DFT results

Compound	System	Functional	Remark	Result
RhCl(PF3)2 on the (111) surface of rhodium precovered with 7.6 CO species per nm²	simulation cell of 1.57 nm² in the surface plane	rev-vdW-DF2	-	net Bader charge of the adsorbate -0.01 e; work function change upon adsorption, ΔΦ -0.33 eV; largest harmonic frequency of the adsorbed species 877 cm^-1
HCO* on Mo(110) at an acac precoverage of 2.3 nm⁻²	1.75 nm² cell, acac: acetylacetonate	rev-vdW-DF2	the layer rearranges into a higher form than its reference, and a lower one may exist; the layer has a lower arrangement that the search missed	net Bader charge of the adsorbate -1.13 e; work function change upon adsorption, ΔΦ 0.06 eV; largest harmonic frequency of the adsorbed species 2945 cm^-1
SiH4 on the Si-terminated (10-12) surface of NbSi2 precovered with 6.5 Br/nm²	simulation cell of 1.53 nm² in the surface plane	rev-vdW-DF2	the surface itself rearranges	net Bader charge of the adsorbate -0.01 e; work function change upon adsorption, ΔΦ 0.01 eV; largest harmonic frequency of the adsorbed species 2192 cm^-1
COH/Ir(100)	-	rev-vdW-DF2	-	net Bader charge of the adsorbate -0.31 e; Δφ on adsorption at 1.19 nm² per adsorbate -0.26 eV; largest harmonic frequency of the adsorbed species 3559 cm^-1
MoF6 on GaN(0001) terminated by a 3:1 mix of OH and H2O on the top Ga atoms	molecular adsorption, coverage 0.95 nm⁻²	r²SCAN+rVV10	partly dissociated, with a bond stretched by over 18%; the slab has an unscreened polarization field; the surface is metastable, as it has a lower form; at best metastable, as a reacted form is lower in r2SCAN+rVV10; a bond of the surface opens	net Bader charge of the adsorbate -0.73 e; shift in the local vacuum level above the surface upon adsorption 0.90 eV
Ti(NH3)CpCl adsorbed on N/Ti-terminated TiN(100)	-	rev-vdW-DF2	-	net Bader charge of the adsorbate 0.11 e; Δφ on adsorption at 1.07 nm² per adsorbate -0.21 eV; largest harmonic frequency of the adsorbed species 3416 cm^-1
adsorbed Mo(C6H6)2 on the Si-terminated tetragonal-phase MoSi2(112) slab with a preadsorbed C6H6 coverage of 1.2 nm⁻²	simulation cell of 1.65 nm² in the surface plane	rev-vdW-DF2	an adsorbed state may be short-lived	net Bader charge of the adsorbate 0.23 e; work function change upon adsorption, ΔΦ -0.78 eV; largest harmonic frequency of the adsorbed species 3091 cm^-1
AlFI3 adsorbed on the ZrAl3(110) surface, D0₂₃ structure, Al-terminated	-	rev-vdW-DF2	some starts fell apart, so it may be short-lived	net Bader charge of the adsorbate -0.88 e; Δφ on adsorption at 1.47 nm² per adsorbate 0.39 eV; largest harmonic frequency of the adsorbed species 570 cm^-1
IrCl3 adsorbed on Si-terminated IrSi(011) (axes b < a < c) precovered with 3.8 N(CH3)2 per nm²	1.57 nm² cell	rev-vdW-DF2	the layer rearranges into a higher form than its reference, and a lower one may exist; an adsorbed state may be short-lived; it may split as it lands	net Bader charge of the adsorbate -1.84 e; work function change upon adsorption, ΔΦ 0.80 eV; largest harmonic frequency of the adsorbed species 312 cm^-1
HCOO on the (10-15) surface of ruthenium precovered with 5.9 C2H5 species per nm²	simulation cell of 1.35 nm² in the surface plane	rev-vdW-DF2	the layer rearranges into a higher form than its reference, and a lower one may exist; the layer has a lower arrangement that the search missed; the search may have missed a lower arrangement of the layer	net Bader charge of the adsorbate -0.65 e; work function change upon adsorption, ΔΦ -0.20 eV; largest harmonic frequency of the adsorbed species 2909 cm^-1
TiCpCl3 adsorbed on Al-terminated γ-TiAl(110) precovered with 3.7 CH3CH(CH2)CH3 per nm²	simulation cell of 1.37 nm² in the surface plane	rev-vdW-DF2	the surface itself rearranges; may include a further rebuilding of the surface	net Bader charge of the adsorbate -0.10 e; work function change upon adsorption, ΔΦ -0.24 eV; largest harmonic frequency of the adsorbed species 3167 cm^-1
CH3C(C)C(C)CH2 adsorbed on Al/Ru-terminated RuAl(110)	-	rev-vdW-DF2	-	net Bader charge of the adsorbate -1.56 e; Δφ on adsorption at 1.01 nm² per adsorbate -0.44 eV; largest harmonic frequency of the adsorbed species 3111 cm^-1
tetrakis(dimethylamino)zirconium on the bare (0001) face of Ti	molecular adsorption, coverage 0.84 nm⁻²	r²SCAN+rVV10	may include a change of the slab's magnetic state; the slab's magnetism is unchecked; the slab's magnetism is probably much exaggerated; at best metastable, as a reacted form is lower in r2SCAN+rVV10; some Bader basins are ill defined	net Bader charge of the adsorbate -0.81 e
SiCl3 adsorbed on Si-terminated NiSi2(111) precovered with 15.6 Ni per nm²	1.15 nm² cell	rev-vdW-DF2	-	net Bader charge of the adsorbate -0.25 e; work function change upon adsorption, ΔΦ 0.29 eV; largest harmonic frequency of the adsorbed species 518 cm^-1
Co(CH2CHCH2)(CO)3 adsorbed on Co/Si-terminated CoSi(100) precovered with 5.1 I per nm²	1.56 nm² cell	rev-vdW-DF2	-	net Bader charge of the adsorbate -0.01 e; work function change upon adsorption, ΔΦ 0.14 eV; largest harmonic frequency of the adsorbed species 3130 cm^-1
BF3 on the bare In0.5Ga0.5As(110) surface	molecular adsorption, coverage 0.69 nm⁻²	r²SCAN+rVV10	the alloy is an ordered stand-in	net Bader charge of the adsorbate -0.37 e; shift in the local vacuum level above the surface upon adsorption 0.34 eV
SiH3 adsorbed on Si-terminated TaSi2(10-12) precovered with 3.9 N(CH3)2 per nm²	1.53 nm² cell	rev-vdW-DF2	the surface itself rearranges; the layer rearranges into a higher form than its reference, and a lower one may exist	net Bader charge of the adsorbate -0.60 e; work function change upon adsorption, ΔΦ 0.12 eV; largest harmonic frequency of the adsorbed species 2062 cm^-1
CoCp2 adsorbed on hydroxylated β-Ga2O3(010), with 5.8 terminal OH and 5.8 bridging OH per nm²	coverage 0.73 per nm², intact	r²SCAN+rVV10	-	net Bader charge of the adsorbate 0.11 e; shift in the local vacuum level above the surface upon adsorption -0.38 eV; adsorbate magnetic moment, Hirshfeld spin analysis, magnitude 0.92 Bohr magnetons
Hf(NH2)CpCl2 adsorbed on Hf/N-terminated HfN(100)	-	rev-vdW-DF2	-	net Bader charge of the adsorbate -0.86 e; Δφ on adsorption at 1.03 nm² per adsorbate 0.19 eV; largest harmonic frequency of the adsorbed species 3456 cm^-1
Al-terminated θ-CuAl2(001) precovered with 2.2 hfac per nm², with Al(C2H5)3 adsorbed	1.83 nm² cell, hfac: hexafluoroacetylacetonate	rev-vdW-DF2	the layer rearranges into a lower form than its reference; the search may have missed a lower arrangement of the layer	net Bader charge of the adsorbate 0.05 e; work function change upon adsorption, ΔΦ -0.09 eV; largest harmonic frequency of the adsorbed species 3002 cm^-1
CoH(PF3) adsorbed on the Co/Si-terminated CoSi2(110) surface	-	rev-vdW-DF2	-	net Bader charge of the adsorbate -0.37 e; Δφ on adsorption at 1.21 nm² per adsorbate -0.01 eV; largest harmonic frequency of the adsorbed species 1235 cm^-1
WF6 on H-terminated 4H-SiC(000-1), all top-layer C dangling bonds capped by H	molecular adsorption, coverage 1.02 nm⁻²	r²SCAN+rVV10	the gap nearly closes, so it's sensitive to the cell and method	net Bader charge of the adsorbate -0.27 e; shift in the local vacuum level above the surface upon adsorption 1.15 eV; adsorbate magnetic moment, Hirshfeld spin analysis, magnitude 0.26 Bohr magnetons
Cp adsorbed on Si-terminated Mo5Si3(110)	-	rev-vdW-DF2	-	net Bader charge of the adsorbate -1.37 e; Δφ on adsorption at 1.01 nm² per adsorbate -0.36 eV; largest harmonic frequency of the adsorbed species 3116 cm^-1
iPrOH adsorbed on fluorinated wurtzite ZnO(10-10), with 11.9 F per nm²	molecular adsorption, coverage 0.75 nm⁻²	r²SCAN+rVV10	the surface is metastable, as it has a lower form; a bond of the surface opens	net Bader charge of the adsorbate 0.11 e; shift in the local vacuum level above the surface upon adsorption -1.14 eV